Compound; Space group; Case; Theory; Remark; Result
tetragonal CoPd2Re; I4/mmm; -; HSE06; -; "near-Fermi-level density of states (DOS, window half-width ≈ 0.2 eV) 0.561 states/eV per atom; Fermi velocity averaged over the Fermi surface 5.091 10⁵ m/s"
orthorhombic Cu3CaO4; Cmmm; -1.5% uniaxial strain along [010], other dimensions held; PBEsol; -; "near-Fermi-level density of states (DOS, window half-width ≈ 0.2 eV) 0.325 states/eV per atom; spin polarisation of the electronic states near the Fermi level -0.58 %; max. atomic spin moment m_s 0.123 μ_B"
trigonal TiK2N2; P-3m1; +1.2% biaxial strain in the (0001) plane; MS-PBEl; -; near-Fermi-level density of states (DOS, window half-width ≈ 0.2 eV) 0.478 states/eV per atom
tetragonal La5CSe4; I4; -; r²SCAN; -; "near-Fermi-level density of states (DOS, window half-width ≈ 0.2 eV) 0.492 states/eV per atom; G_Hill 38.86 GPa; polycrystalline Young's modulus (Hill) 98.63 GPa; C11 149.4 GPa; C12 43.97 GPa; C13 26.65 GPa"
rhombohedral Zn2Pb3Te5; R-3m; -; optPBE-vdW; -; near-Fermi-level density of states (DOS, window half-width ≈ 0.2 eV) 0.111 states/eV per atom
hexagonal ordered Sn2CTe0.5Se0.5; P-6m2; at 9 GPa; r²SCAN+SOC; doubtful; near-Fermi-level density of states (DOS, window half-width ≈ 0.2 eV) 0.348 states/eV per atom
orthorhombic Ni3PtCo2Fe4; Amm2; -; vdW-DF2; -; "near-Fermi-level density of states (DOS, window half-width ≈ 0.2 eV) 0.820 states/eV per atom; spin polarisation of the electronic states near the Fermi level -44.44 %; max. atomic spin moment m_s 2.683 μ_B"
cubic AgLa2Si; Fm-3m; -; SG4; -; "near-Fermi-level density of states (DOS, window half-width ≈ 0.2 eV) 0.922 states/eV per atom; Fermi velocity averaged over the Fermi surface 2.543 10⁵ m/s; ν_H 0.349; polycrystalline longitudinal elastic wave velocity v_l 3.710 km/s; transverse wave speed c_T in a polycrystalline solid 1.789 km/s; Debye temperature (elastic) 203.9 K"
trigonal WHfCN; P3m1; -; PBEsol; -; near-Fermi-level density of states (DOS, window half-width ≈ 0.2 eV) 0.329 states/eV per atom
trigonal TiSi3NbC5; P3m1; -0.5% uniaxial strain along [0001]; PBEsol; -; "near-Fermi-level density of states (DOS, window half-width ≈ 0.2 eV) 0.321 states/eV per atom; strain-induced change in total energy 0.333 meV/atom; stress along the uniaxial loading direction (positive for tension) -1.553 GPa"
orthorhombic Sb2STe2; Imm2; on the lattice of In2STe2; r²SCAN; -; near-Fermi-level density of states (DOS, window half-width ≈ 0.2 eV) 0.310 states/eV per atom
cubic NbBaS3; Pm-3m; +1.5% biaxial strain in the (001) plane, other dimensions held; PBEsol; -; "near-Fermi-level density of states (DOS, window half-width ≈ 0.2 eV) 0.290 states/eV per atom; strain-induced change in total energy 6.354 meV/atom; avg. in-plane stress (+ = tension) 3.026 GPa"
tetragonal WZr8; I4/mmm; -; BEEF-vdW; -; near-Fermi-level density of states (DOS, window half-width ≈ 0.2 eV) 1.632 states/eV per atom
tetragonal CuPt5P; P4/mmm; -2.4% uniaxial strain along [100]; BEEF-vdW; -; "near-Fermi-level density of states (DOS, window half-width ≈ 0.2 eV) 0.784 states/eV per atom; strain-induced change in total energy 3.130 meV/atom; stress along the uniaxial loading direction (positive for tension) -2.640 GPa"
PtCu3; Pm-3m; +3% uniaxial strain along [110], other dimensions held; r²SCAN; -; "near-Fermi-level density of states (DOS, window half-width ≈ 0.2 eV) 0.409 states/eV per atom; strain-induced change in total energy 8.944 meV/atom; stress along the uniaxial loading direction (positive for tension) 7.402 GPa"
tetragonal Pt6NiRu; I4/mmm; -; rSCAN; -; near-Fermi-level density of states (DOS, window half-width ≈ 0.2 eV) 1.478 states/eV per atom
cubic ordered CdTe0.75S0.25; Pm-3m; -; SCAN; -; near-Fermi-level density of states (DOS, window half-width ≈ 0.2 eV) 0.395 states/eV per atom
tetragonal Ag2BaSbSi; I4mm; on the lattice of BaAg2GeSi; r²SCAN-L; -; near-Fermi-level density of states (DOS, window half-width ≈ 0.2 eV) 0.277 states/eV per atom
orthorhombic Ni3Fe3V2; Pmmm; -; GAM; doubtful; "near-Fermi-level density of states (DOS, window half-width ≈ 0.2 eV) 0.660 states/eV per atom; spin polarisation of the electronic states near the Fermi level -90.33 %; max. atomic spin moment m_s 2.507 μ_B"
monoclinic Zn2Ge3; C2/m; on the lattice of Mg2Ge3; HSE12s; -; near-Fermi-level density of states (DOS, window half-width ≈ 0.2 eV) 0.413 states/eV per atom
tetragonal ZnRuY2C; P4/mmm; -1% biaxial strain in the (100) plane; r²SCAN+rVV10+SOC; -; near-Fermi-level density of states (DOS, window half-width ≈ 0.2 eV) 0.269 states/eV per atom
monoclinic LaZnSrBaTe4; P2/m; -; PBEsol; -; "near-Fermi-level density of states (DOS, window half-width ≈ 0.2 eV) 0.546 states/eV per atom; G_Hill 16.93 GPa; polycrystalline Young's modulus (Hill) 44.02 GPa; ν_H 0.300; polycrystalline longitudinal elastic wave velocity v_l 3.197 km/s; transverse wave speed c_T in a polycrystalline solid 1.708 km/s"
Ti2MoSi2; P4/mbm; on the lattice of V2MoSi2; r²SCAN; -; near-Fermi-level density of states (DOS, window half-width ≈ 0.2 eV) 0.394 states/eV per atom
monoclinic ordered Si2Se2.5S0.5; C2/m; -; HSE06; -; near-Fermi-level density of states (DOS, window half-width ≈ 0.2 eV) 0.200 states/eV per atom